Simulation summary

DFT-PBEsol predicts that Fe12GaGe3 (Imm2) has a mean distance from Ga to its 12 nearest neighbours of 2.558 Å.
DFT (r2SCAN) predicts that Al₃Ga₃Mn₂ (C222) has a mean distance from Ga to its 12 nearest neighbours of 2.756 Å.